Calculated properties

tetragonal Pt₂Si (space group I4/mmm, No. 139), freestanding (101) thin film (t = 0.66 nm), 6 atomic layers, Pt termination top and bottom, bulk-truncated d12(Pt–Si) = 0.82 Å by r2SCAN meta-GGA → geometry-optimised interlayer separation (layers 1 and 2 from the top) 0.541 angstrom, geometry-optimised interlayer separation (layers 2 and 3 from the top) 0.910 angstrom, geometry-optimised interlayer separation (layers 3 and 4 from the top) 1.567 angstrom